First-principles data

[HSE06 on r2SCAN geometries] InGaZnO4 (amorphous, low density, 5.24 g/cm³), O atom (bonded to 3 In; 3.64 Å from the defect) at an O vacancy (charge 0; the missing O was bonded to 1 In, 1 Ga and 2 Zn; nearest metals Ga at 1.5 Å, In at 1.9 Å, Zn at 2.4 Å, Zn at 2.5 Å and Zn at 3.6 Å) (remark: such values missed their lab check; a learned potential made the glass): quadrupole coupling C_Q of ¹⁷O = 6.27 MHz